At the hybrid DFT (HSE06) level, a Si3≡Si• dangling bond near the HfO₂/Si(001) interface (0.6 Å into the Si from interface 1, the upper (001) face of Si against HfO2, total charge 0, reaction: Si-H + HF → Si-F + H2) (remark: one path at one site in one model; an end point may not be fully relaxed; the path dips below its end; not checked against measurements) shows a relative energy of the final state (zero = neutral passivated site alone + HF gas) of -0.12 eV. At the r²SCAN+rVV10 level, the •Ga≡N3 defect near the interface of SiO₂ on polar-face GaN (0.7 Å into the GaN from interface 1, the Ga face, (0001), of GaN against SiO2, total charge 0, reaction: among the atoms of Ga-H + HF, a step that breaks Ga-H and F-H and forms Ga-F, Ga-H and H-H) (remark: one path at one site in one model; an end point may not be fully relaxed; the path dips below its end; not checked against measurements) shows a relative energy of the final state (zero = neutral passivated site alone + HF gas) of -0.87 eV.